Calculated properties

We ran r2SCAN on ordered PtSn₀.₅Ge₀.₅ (P6̄m2, hexagonal) and found that its heat of formation is -0.48 eV per atom.
We ran r2SCAN on Ga₂Be₃Si₆O₁₈ (P6/mcc, hexagonal) and found that its bulk modulus B is 183 GPa.
When the BiLuNa₂Te₄(001) surface (Imma, orthorhombic) is calculated with r2SCAN+rVV10, the surface formation energy is 0.42 J/m2.
We ran r2SCAN+rVV10 on Sr3In2O5Cl2 (Cmc21) and found that its net spin moment is 0.00 μB per atom.
When Hf₅Y₃N₉ (Cm, monoclinic) is calculated with r2SCAN, the density is 9.34 g/cm3, the energy above the lowest-energy combination of other phases is 57 meV/atom, the cohesive energy is 7.05 eV per atom and the Fermi-level density of states is 0.21 per eV per atom.
We ran r2SCAN+D3 on the (01-14) surface of VSb2I2 (P-3m1) and found that its surface formation energy is 0.43 J/m2.
We ran r2SCAN on Ga₅Hf₁₄Sc₂C₁₀Br (P6₃/mmc, hexagonal) and found that its bulk modulus B is 155 GPa.
When Mn4GaSe8 (F-43m) is calculated with r2SCAN, quasi-harmonic to first order, the r2SCAN-calculated average linear thermal expansivity at T = 300 K is 14.1 ×10⁻⁶ K⁻¹, the r²SCAN mean coefficient of linear thermal expansion (CLTE) between 300 and 1000 K is 14.8 ×10⁻⁶ K⁻¹, the mode-averaged Grüneisen parameter at 300 K calculated with the r²SCAN functional is 1.18 and the (∂P/∂T)_V at 300 K (r2SCAN) is 2.10 MPa/K.
When H at an interstitial site in BeLiSb (P6₃mc, hexagonal) is calculated with r2SCAN, against HSE06's band edges, the donor level below the CBM is 1.20 eV, the ionisation energy of the defect's deepest level with respect to the closer band edge is 0.32 eV, the acceptor ionisation energy (EA − EV) is 0.32 eV and the H⁺ interstitial formation energy at the valence band edge is 1.82 eV.
We ran HSE06 on CrGaO₃ (R3c, rhombohedral) and found that its largest atom-resolved magnetic moment is 2.47 μ_B, its magnetic polarization J is 0.72 T and its min(E_non-FM) − EFM is 4 meV per magnetic atom.
When the Sc₂Pt₂O₇(001) surface (Imma, orthorhombic) is calculated with r2SCAN, the ionization potential is 5.72 eV.
When the neutral Ag vacancy in HgAgK₃Sb₂ (Pc, monoclinic) (Ag-rich regime) is calculated with r2SCAN, the formation enthalpy is 0.94 eV.
We ran r2SCAN on NbBiRb₂O₆ (Amm2, orthorhombic) and found that its density is 6.52 g/cm3, its energy above the lowest-energy combination of other phases is 60 meV/atom and its cohesive energy is 4.66 eV per atom.
When Zn₄Po₃Se (I4̄2m, tetragonal) is calculated with HSE06, the theoretical minimum direct energy gap is 0.80 eV and the theoretical fundamental gap including spin–orbit effects is 0.08 eV.
We ran r2SCAN on ScZnCsSe₂S (Cmcm, orthorhombic) and found that its bulk modulus B is 32 GPa.
When CrNiMgO₄ (P4₁22, tetragonal) is calculated with r2SCAN+U, the shear modulus of elasticity is 67 GPa and the E-modulus is 180 GPa.
When ordered Hg₀.₂₅Zn₀.₇₅Te (P3m1, trigonal) is calculated with r2SCAN+rVV10, the net spin moment is 0.00 μB per atom.
We ran r2SCAN on Y₅Dy₁₁O₂₄ (P1, triclinic) (remark: 4f levels left out) and found that its theoretical band gap is 4.54 eV.
We ran r2SCAN on CaHg3O2 (C2/m) and found that its density is 9.74 g/cm3, its energy above the lowest-energy combination of other phases is 55 meV/atom and its cohesive energy is 2.75 eV per atom.
We ran r2SCAN on the CrSi₂(110) surface (I4/mmm, tetragonal) (treated as non-magnetic) and found that its surface formation energy is 2.18 J/m2.
When Zn₄CuBa₄Cs₂Ge₄Si₂₅ (I4̄, tetragonal) (compare: mixture) is calculated with PBEsol against the same mixture relaxed again, the PBEsol decomposition energy ΔE_decomp (compound minus competing-phase mixture) is 9 meV/atom.
We ran r2SCAN on the (331) surface of Cs2SiI6 (Fm-3m) and found that its surface formation energy is 0.10 J/m2.
We ran G0W0 with spin-orbit coupling on HgBa₂Te₂ (P4/nmm, tetragonal) and found that its theoretical band gap is 1.78 eV.
When YRh3O6 (P212121) is calculated with HSE06, the theoretical fundamental gap including spin–orbit effects is 2.74 eV.